Calculated properties

According to GGA-PBEsol, a sheet of Bi3SbTe4Se2 has an enthalpy of mixing from the two-dimensional end members Bi3SbTe6 and Bi3SbSe6 of the same structure type of 13.07 meV/atom.